DFT results

Formula; Space group; Case; Method; Result
AlGaY3N5; R3m; with the lattice vectors of In3GaAlN5; HSE06; calculated Eg (direct) 3.130 eV
Sn4SrSe5; Immm; -; HSE06; calculated Eg (direct) 0.557 eV
Al2In3P2As3; Imm2; +4.5% shear, axes [100] and [001]; HSE06; "calculated Eg (direct) 1.375 eV; strain energy 7.568 meV per atom; shear stress τ 2.150 GPa"
Cd3LiRbO4; Cm; +0.5% axial strain in the [010] direction; HSE06; "calculated Eg (direct) 2.085 eV; strain energy 0.091 meV per atom; uniaxial stress (tension positive) 0.356 GPa"
AlBN2; R3m; -0.75% axial strain in the [0001] direction; HSE06; calculated Eg (direct) 5.248 eV
Al2GaIn2P5; I-4m2; +2.25% shear, axes [110] and [001]; r²SCAN; calculated Eg (direct) 1.818 eV
Cd4HgSe5; R3m; -; HSE06; calculated Eg (direct) 0.969 eV
PdRb2OSe; Imm2; -; HSE06; calculated Eg (direct) 2.806 eV